DFT results

Si: the Si(001) surface with 1 C, 1 Ge and 1 H added, structure 75d8ea by PBEsol => energy from the start -4.13 eV